Calculated properties

ScPTe (Pmm2, no. 25) by r2SCAN+rVV10 -> bandgap calculated with spin–orbit coupling (SOC) 0.00 eV
Sc3Zr3TaN8 (R-3m) by r²SCAN -> bandgap calculated with spin–orbit coupling (SOC) 0.00 eV
CaSc3Pt4 (P4/mmm, no. 123) by r²SCAN -> bandgap calculated with spin–orbit coupling (SOC) 0.00 eV
PdInBi3 (C2/m, no. 12) by r2SCAN+rVV10 -> bandgap calculated with spin–orbit coupling (SOC) 0.00 eV
ScFeRhIr (F-43m, no. 216) by r²SCAN -> bandgap calculated with spin–orbit coupling (SOC) 0.00 eV
BaSbAs (Amm2, no. 38) by HSE -> bandgap calculated with spin–orbit coupling (SOC) 0.00 eV
Sr4Au2Bi5 (P2/m, no. 10) by r2SCAN+rVV10 -> bandgap calculated with spin–orbit coupling (SOC) 0.00 eV
Zr3NiIr2In2Al (Amm2, no. 38) by r²SCAN -> bandgap calculated with spin–orbit coupling (SOC) 0.00 eV
BaMg3Pb2 (C2/m, no. 12) by HSE -> bandgap calculated with spin–orbit coupling (SOC) 0.00 eV
TaMn2 (Fd-3m, no. 227) by r²SCAN -> bandgap calculated with spin–orbit coupling (SOC) 0.00 eV
La3PTe2 (C2/c) by HSE -> bandgap calculated with spin–orbit coupling (SOC) 0.00 eV
SrAu4 (I4/mmm, no. 139) by r²SCAN -> bandgap calculated with spin–orbit coupling (SOC) 0.00 eV